Simulation summary

formula	space group	system	theory	remark	result
Nb2S5	C2/m, #12	-	LDA	-	density of states within about 0.2 eV of the Fermi level 0.093 states/eV per atom
MgYPdRh	F-43m	on the lattice of MgYPdAg	SG4	-	density of states within about 0.2 eV of the Fermi level 0.499 states/eV per atom; mean Fermi velocity 4.603 10⁵ m/s; Drude plasma energy (mean over directions) 4.383 eV; resistivity times mean free path, ρλ (mean over directions) 13.20 10⁻¹⁶ Ω m²
TiTaIr2	Pm, #6	on the lattice of ZrTaIr2	HSE06	-	density of states within about 0.2 eV of the Fermi level 0.552 states/eV per atom; mean Fermi velocity 3.711 10⁵ m/s
HgAl2	Fm-3m	-	vdW-DF	-	density of states within about 0.2 eV of the Fermi level 0.300 states/eV per atom; mean Fermi velocity 11.09 10⁵ m/s
Mo2RhPt	P4/mmm	-	HSE06	-	density of states within about 0.2 eV of the Fermi level 0.447 states/eV per atom; mean Fermi velocity 6.565 10⁵ m/s
Mg4RhAg	P4/mmm, #123	at 3 GPa	HSE06	-	density of states within about 0.2 eV of the Fermi level 0.222 states/eV per atom
LaPdGaN	P4/nmm, #129	-	LDA	-	density of states within about 0.2 eV of the Fermi level 0.312 states/eV per atom
Ti2NiAu	P4mm, #99	+2.4% biaxial strain in the (100) plane, other dimensions held	HSE06	-	density of states within about 0.2 eV of the Fermi level 0.505 states/eV per atom; mean Fermi velocity 4.127 10⁵ m/s; energy relative to the unstrained cell 17.74 meV/atom; mean in-plane stress, positive in tension 7.428 GPa
MAX-phase Zr2InN	-	+1.5% uniaxial strain along [0001]	LDA	-	density of states within about 0.2 eV of the Fermi level 0.401 states/eV per atom
TaPd2Ni	P4/mmm, #123	-3.6% biaxial strain in the (001) plane, other dimensions held	vdW-DF2	-	density of states within about 0.2 eV of the Fermi level 1.760 states/eV per atom; mean Fermi velocity 1.656 10⁵ m/s; spin polarisation near the Fermi level 16.71 %; largest spin moment on one atom 0.211 μB; energy relative to the unstrained cell 52.79 meV/atom; mean in-plane stress, positive in tension -16.29 GPa
Mg2YSi2	P4/mmm, #123	-0.8% biaxial strain in the (001) plane	HSEsol	-	density of states within about 0.2 eV of the Fermi level 0.254 states/eV per atom; energy relative to the unstrained cell 1.580 meV/atom; mean in-plane stress, positive in tension -1.524 GPa
Ni2CuIn	Fm-3m, #225	-	LDA	-	density of states within about 0.2 eV of the Fermi level 0.565 states/eV per atom; mean Fermi velocity 5.335 10⁵ m/s; energy relative to the I4/mmm structure 23.10 meV/atom
MnCo4Ga3	R-3m	-1.2% biaxial strain in the (0001) plane	LDA	-	density of states within about 0.2 eV of the Fermi level 0.543 states/eV per atom; spin polarisation near the Fermi level 46.98 %; largest spin moment on one atom 2.843 μB
CaCd2PdPt	Cmcm, #63	-	HSE06	doubtful	density of states within about 0.2 eV of the Fermi level 0.270 states/eV per atom
gray tin (tin)	-	+0.8% uniaxial strain along [001]	PBEsol	-	density of states within about 0.2 eV of the Fermi level 0.070 states/eV per atom; energy relative to the unstrained cell 0.187 meV/atom; uniaxial stress, positive in tension 0.309 GPa
Ir2In2B	Immm	-	LDA	-	density of states within about 0.2 eV of the Fermi level 0.315 states/eV per atom
Sc2Si3Ge	R-3m, #166	on the lattice of Sc2Al3Ge	OFR2	doubtful	density of states within about 0.2 eV of the Fermi level 0.900 states/eV per atom
HfTi3C2N2	P4/mmm	-	PBEsol	-	density of states within about 0.2 eV of the Fermi level 0.313 states/eV per atom; shear modulus (Hill average) 202.8 GPa; Young's modulus (Hill average) 487.9 GPa; elastic constant C11 565.1 GPa; elastic constant C12 122.3 GPa; elastic constant C13 119.8 GPa
TiCoPtAl	I-4m2, #119	-	r2SCAN	doubtful: the average over energy may be far from the value at the Fermi level itself, and can even change the other way	density of states within about 0.2 eV of the Fermi level 0.328 states/eV per atom
nickel trialuminide	C2/m, #12	-	vdW-DF2	doubtful: it relaxed to a cell whose proportions differ from the given one's by over 8%	density of states within about 0.2 eV of the Fermi level 0.401 states/eV per atom; mean Fermi velocity 7.270 10⁵ m/s
Ru2AgNi	P4mm	-	LDA	-	density of states within about 0.2 eV of the Fermi level 1.108 states/eV per atom; mean Fermi velocity 3.414 10⁵ m/s
TiW3	Fm-3m, #225	-	PBEsol	-	density of states within about 0.2 eV of the Fermi level 0.775 states/eV per atom; mean Fermi velocity 5.901 10⁵ m/s; shear modulus (Hill average) 93.79 GPa; Young's modulus (Hill average) 251.9 GPa; elastic constant C11 406.4 GPa; elastic constant C12 197.3 GPa
aluminum monotelluride	P6_3/mmc, #194	-	PBEsol+D3(BJ)	-	density of states within about 0.2 eV of the Fermi level 0.277 states/eV per atom; mean Fermi velocity 5.496 10⁵ m/s
Cu5In	C2/m, #12	-	r2SCAN	-	density of states within about 0.2 eV of the Fermi level 0.305 states/eV per atom
CaSrSb2As2	Pm	-	HSE06	-	density of states within about 0.2 eV of the Fermi level 0.254 states/eV per atom
SrAuAs	P-6m2, #187	on the lattice of SrAuP	HISS	-	density of states within about 0.2 eV of the Fermi level 0.120 states/eV per atom
MnPd5	Cmmm	-	r2SCAN+rVV10	-	density of states within about 0.2 eV of the Fermi level 0.749 states/eV per atom; spin polarisation near the Fermi level -22.31 %; largest spin moment on one atom 4.241 μB
VNbC2	R-3m	-	MS2	-	density of states within about 0.2 eV of the Fermi level 0.429 states/eV per atom; mean Fermi velocity 4.955 10⁵ m/s
Ca4Au2SbP	P2/m, #10	on the lattice of Ca4Au2AsP	r2SCAN	-	density of states within about 0.2 eV of the Fermi level 0.186 states/eV per atom
Ti3Cu4Si2	P-62m	-	PBEsol	-	density of states within about 0.2 eV of the Fermi level 0.467 states/eV per atom; shear modulus (Hill average) 87.56 GPa; Young's modulus (Hill average) 222.8 GPa; elastic constant C11 265.0 GPa; elastic constant C12 97.60 GPa; elastic constant C13 126.2 GPa
SrPtAs	P6_3/mmc, #194	-	r2SCAN	-	density of states within about 0.2 eV of the Fermi level 0.598 states/eV per atom; Drude plasma energy (mean over directions) 4.786 eV; Drude plasma energy (in the basal plane) 5.780 eV; Drude plasma energy (along c) 1.373 eV; resistivity times mean free path, ρλ (mean over directions) 15.20 10⁻¹⁶ Ω m²; resistivity times mean free path, ρλ (in the basal plane) 10.70 10⁻¹⁶ Ω m²
Zr4GeC2As	P-6m2, #187	-	WC	-	density of states within about 0.2 eV of the Fermi level 0.380 states/eV per atom